Simulation summary

We ran r2SCAN+rVV10 on rhombohedral CsTl₂Zn₂Cl₇ in R32 and found that its average electron effective mass is 0.90 m₀.

We ran r²SCAN on YScRh2 in P4/mmm and found that its average Bader volume per Y atom is 13.7 Å³, its average Bader volume per Sc atom is 10.8 Å³ and its average Bader volume per Rh atom is 24.2 Å³.

We ran r2SCAN+rVV10 on orthorhombic CsHg₂S₂Cl in Pmmn and found that its average Bader volume per Cs atom is 36.8 Å³, its average Bader volume per Hg atom is 26.1 Å³, its average Bader volume per S atom is 29.3 Å³ and its average Bader volume per Cl atom is 37.2 Å³.

We ran r2SCAN+U+rVV10 shifted to the HSE06 gap on trigonal CsNpVCl₆ in P312 and found that its n⊥c (λ = 589 nm) is 1.68 and its real part of the refractive index for E ∥ c at 589 nm is 1.64.

We ran r²SCAN on Ir2Si in Pnma and found that its Vzz(Si) is 1.89 ×10²¹ V/m² and its EFG asymmetry parameter η at the Si site is 0.40.

When tetragonal Sr₂InBi₄ in I4/mmm is calculated with r2SCAN+rVV10, the imaginary part of the interband dielectric function at 3 eV is 4.4 and the imaginary part of the interband dielectric function at 5 eV is 5.7.

When Yb(BH4)2 in P42/m is calculated with r²SCAN, the electron density-of-states effective mass is 0.71 m₀, the conduction-band effective DOS at 300 K is 1.5e+19 cm^-3, the CB1–CB2 separation is 0.19 eV, the hole effective mass mp* is 46 m₀, the hole density-of-states effective mass is 23 m₀ and the VB effective density of states at 300 K is 2.9e+21 cm^-3.

When rhombohedral K₄Na₃AgCl₈ in R-3m is calculated with r2SCAN+rVV10, the occupation n_3p per K atom is 6.0, the DOS-weighted average of E − E_VBM over occupied K 3p states is -12.15 eV, the occupation n_4d per Ag atom is 9.9, the DOS-weighted average of E − E_VBM over occupied Ag 4d states is -1.28 eV, the occupation n_3p per Cl atom is 5.8 and the DOS-weighted average of E − E_VBM over occupied Cl 3p states is -1.98 eV.